First-principles data

crystal & symmetry & case & theory & band gap of the r2SCAN run from which G0W0 starts [eV] \\
\hline
CuCdGaS$_3$ & Cm & - & derived from DFT (r²SCAN) & 0.61 \\
RhSnTe & P2$_1$/c & - & derived from DFT (r²SCAN) & 0.24 \\
Ga$_2$GeTe & I$\bar{4}$2d & - & derived from DFT (r²SCAN) & 0.79 \\
Cu$_2$B$_2$TeSe$_3$ & C2 & - & derived from DFT (r²SCAN) & 1.43 \\
YAlO3 & Pnma & - & derived from DFT (r²SCAN) & 6.26 \\
andalusite (Al$_2$SiO$_5$) & - & - & derived from DFT (r²SCAN) & 5.70 \\
Au$_2$GaAlS$_4$ & I$\bar{4}$ & - & derived from DFT (r²SCAN) & 0.83 \\
Lu4Hf3O12 & P-1 & - & derived from DFT (r²SCAN) & 4.90 \\
Ca$_2$HfO$_4$ & Pbam & - & derived from DFT (r²SCAN) & 4.37 \\
MgCrF$_6$ & R$\bar{3}$ & start: r²SCAN & DFT (r²SCAN) & 0.68 \\
ZrP2Se6 & R3 & - & derived from DFT (r²SCAN) & 1.94 \\
VB$_2$O$_4$ & C2/c & start: r²SCAN & DFT (r²SCAN) & 2.94 \\
InSiS$_3$ & P$\bar{3}$1m & - & derived from DFT (r²SCAN) & 2.08 \\
LuSc(BO3)2 & R-3 & - & derived from DFT (r²SCAN) & 5.03 \\
CsLuCdTe$_3$ & Cmcm & - & derived from DFT (r²SCAN) & 1.92 \\
Li2Sr9Zn4O14 & C2/m & - & derived from DFT (r²SCAN) & 2.64 \\
chalcopyrite CuAlSe$_2$ & - & - & derived from DFT (r²SCAN) & 1.47 \\
ZnVAs$_2$S$_6$ & C2 & start: r²SCAN & DFT (r²SCAN) & 0.74 \\
CaAs$_2$O$_6$ & P$\bar{3}$1m & - & derived from DFT (r²SCAN) & 4.49 \\
Cu$_2$ZnSiSe$_4$ & Pmn2$_1$ & - & derived from DFT (r²SCAN) & 0.90 \\
CsSr2Nb3O10 & P4/mmm & - & derived from DFT (r²SCAN) & 2.04 \\
zinc-blende CdS & F-43m & - & derived from DFT (r²SCAN) & 1.53 \\
Lu2O3 & Ia-3 & - & derived from DFT (r²SCAN) & 4.10 \\
Ag$_2$CdSiTe$_3$Se & P1 & - & derived from DFT (r²SCAN) & 1.10 \\